Computed values

[DLPNO-CCSD(T)/CBS//B3LYP-D4 plus ωB97M-V/SMD solvation] Hf–N bond-breaking reaction of Hf(OH)₃-NH₂ (a cluster representing an oxidized hafnium nitride surface) with F⁻ in water, 3 additional explicit waters, etchant concentration 1 mol/L, via initial coordination of the entering group to the metal (remark: this method missed its lab check; the change with temperature is unreliable; the metal has fewer neighbors than in many solids, so may react far more easily than its film; the metal may hold too few waters; ωB97M-V's barriers on metals are below measured ones): per-bond log10 TST rate (rate in s⁻¹) for 1 M etchant at T = 80 °C = 5.5